rhombohedral Ni2AgAl4 intermetallic (space group #160)
functional: PBEsol
density of states within about 0.2 eV of the Fermi energy: 0.441 states/eV per atom